Computed values

When MoPd4 [R-3m] (+1.5% biaxial strain in the (0001) plane) is calculated with GGA-PBEsol (remark: without LO-TO splitting), the maximum zone-center phonon frequency (no LO-TO splitting) is 246 cm⁻¹.

We ran GGA-PBEsol on BiMoN₃ [Cmcm, #63] (remark: without LO-TO splitting) and found that its maximum zone-center phonon frequency (no LO-TO splitting) is 865 cm⁻¹.

We ran SevenNet-0 (machine-learned potential) on CsK₂RhCl₆ [R-3, #148] (at 6 GPa) (remark: without LO-TO splitting) and found that its maximum zone-center phonon frequency (no LO-TO splitting) is 300 cm⁻¹.

When rock-salt YN (+1.5% uniaxial strain along [001]) is calculated with r²SCAN (remark: without LO-TO splitting), the maximum zone-center phonon frequency (no LO-TO splitting) is 217 cm⁻¹.

We ran r²SCAN on InAl3Bi4 [P3m1] (on the lattice of InAl3Sb4) (remark: without LO-TO splitting) and found that its maximum zone-center phonon frequency (no LO-TO splitting) is 326 cm⁻¹.

When ZrSn₂S₃Se₃ [P3m1, #156] (+1% biaxial strain in the (0001) plane) is calculated with rVV10 (remark: without LO-TO splitting), the maximum zone-center phonon frequency (no LO-TO splitting) is 294 cm⁻¹.

When Ca₂PF [Pmmn, #59] (+3% biaxial strain in the (001) plane) is calculated with PBEsol+D3 (remark: without LO-TO splitting), the maximum zone-center phonon frequency (no LO-TO splitting) is 346 cm⁻¹.

When NbMoNiAl [F-43m, #216] is calculated with GGA-PBEsol (remark: without LO-TO splitting), the maximum zone-center phonon frequency (no LO-TO splitting) is 299 cm⁻¹.

When TiTaAlN [P-6m2] is calculated with PET-MAD-S 1.6 (machine-learned potential) (remark: without LO-TO splitting), the maximum zone-center phonon frequency (no LO-TO splitting) is 520 cm⁻¹.

When GaAl2N3 [Imm2] (at 12 GPa) is calculated with GGA-PBEsol (remark: without LO-TO splitting), the maximum zone-center phonon frequency (no LO-TO splitting) is 773 cm⁻¹.

We ran GGA-PBEsol on Cd₃Zn₂STe₄ [Cm, #8] (-1.2% biaxial strain in the (010) plane) (remark: without LO-TO splitting) and found that its maximum zone-center phonon frequency (no LO-TO splitting) is 294 cm⁻¹.

When CsCu2F3 [Immm] is calculated with PET-MAD-S 1.6 (machine-learned potential) (remark: doubtful: it relaxed to a cell whose proportions differ from the given one's by over 8%; without LO-TO splitting), the maximum zone-center phonon frequency (no LO-TO splitting) is 428 cm⁻¹.

When BaCaZnBi₂ [Cmc2₁, #36] (+0.5% biaxial strain in the (001) plane) is calculated with vdW-DF3-opt2 (remark: without LO-TO splitting), the maximum zone-center phonon frequency (no LO-TO splitting) is 214 cm⁻¹.

We ran GGA-PBEsol on CsNbBr₆ [R-3m, #166] (on the lattice of CsNbCl6) (remark: without LO-TO splitting) and found that its maximum zone-center phonon frequency (no LO-TO splitting) is 260 cm⁻¹.

We ran r²SCAN on Hf₂MnFeRu₄ [I4/mmm, #139] (on the lattice of Ta2MnFeRu4) (remark: without LO-TO splitting) and found that its maximum zone-center phonon frequency (no LO-TO splitting) is 258 cm⁻¹.

When Li₃MoO₃F₃ [R3, #146] (+2% biaxial strain in the (0001) plane, other dimensions held) is calculated with GGA-PBEsol (remark: without LO-TO splitting), the maximum zone-center phonon frequency (no LO-TO splitting) is 907 cm⁻¹.

When KYSe₂ [P-3m1, #164] is calculated with r²SCAN (remark: without LO-TO splitting), the maximum zone-center phonon frequency (no LO-TO splitting) is 221 cm⁻¹.

When AlB₄P₄Sb [I-4, #82] is calculated with PET-OMAD-S (machine-learned potential) (remark: without LO-TO splitting), the maximum zone-center phonon frequency (no LO-TO splitting) is 725 cm⁻¹.

We ran GGA-PBEsol on GaAl₂P₃ [I-4m2, #119] (at 0.5 GPa) (remark: without LO-TO splitting) and found that its maximum zone-center phonon frequency (no LO-TO splitting) is 451 cm⁻¹.

When Al2Se3 [Cc] (+2% biaxial strain in the (001) plane, other dimensions held) is calculated with GGA-PBEsol (remark: without LO-TO splitting), the maximum zone-center phonon frequency (no LO-TO splitting) is 411 cm⁻¹.

When Ba₄AuZn [P4/mmm, #123] is calculated with HSE (remark: without LO-TO splitting), the maximum zone-center phonon frequency (no LO-TO splitting) is 103 cm⁻¹.

We ran GGA-PBEsol on LaScPt2Zn [I-4m2] (-3% biaxial strain in the (001) plane) (remark: without LO-TO splitting) and found that its maximum zone-center phonon frequency (no LO-TO splitting) is 260 cm⁻¹.

We ran PET-OMat-S (machine-learned potential) on In₇P₅Sb₂ [R3m, #160] (remark: without LO-TO splitting) and found that its maximum zone-center phonon frequency (no LO-TO splitting) is 302 cm⁻¹.

We ran GGA-PBEsol on AgSbS [C2/m, #12] (remark: doubtful: it relaxed to a cell whose proportions differ from the given one's by over 8%; without LO-TO splitting) and found that its maximum zone-center phonon frequency (no LO-TO splitting) is 260 cm⁻¹.